Compound; Space group; System; Theory; Remark; Magnetic moment [Bohr magnetons per atom]; lab value
IrMo2O6; P-3m1; at a pressure of 7.5 GPa; PBEsol; not the ground state; 0.41; -
HfPtS6V; P312; in the HfZrVS6 lattice; r²SCAN+rVV10; -; 0.11; -
Cl6CoRh; R-3; -; PBEsol; doubtful: the run may have ended in a false, metastable or unconverged electronic or spin state; 0.45; -
Fe3Pt; P4/mmm; -; PBEsol; -; 2.15; Fe3Pt (Cu3Au type, Pm-3m): saturation moment per atom 2.24 μB (0 K, ordered state)
MnCo4Pt; P2/m; +4.5% uniaxial strain along [100], other dimensions held; r²SCAN; -; 1.90; -
MoReS3Se; P3m1; at a pressure of 6 GPa; rev-vdW-DF2; -; 0.00; -
Mn4P3; C2/m; at a pressure of 6 GPa; HSE06; -; 1.64; -
Co3Cu2Ni; P4mm; +0.5% (001) biaxial strain; r²SCAN; -; 1.04; -
As2FeLi4; Immm; -; PBEsol; -; 0.40; -
CaCoO8S2; C2/m; -; HSE06; -; 0.25; -
Mn2Pu; P63/mmc; -; TASK; doubtful: the cells may be in different spin or electronic states, so their differences needn't come from the stated change; 2.71; -
MgMn3Hg2Te6; C2; on the lattice of MgCd3Hg2Te6; PBEsol; -; 1.25; -
Ca3Fe2O9Pb; P-3m1; in the Ba3Fe2PbO9 lattice; r²SCAN; -; 0.53; -
GaMn3; P63/mmc; at a pressure of 6 GPa; LDA; not the ground state; 0.50; GaMn3 (D0_22, I4/mmm) at ambient pressure: saturation moment per atom 0.1 μB
Ga4Ir3Mn; Im-3m; -; BEEF-vdW; not the ground state; 0.14; -
CoMn2Pt5; P3m1; (0001)-plane biaxial strain: +3%, cell clamped out of plane; r²SCAN; -; 1.41; -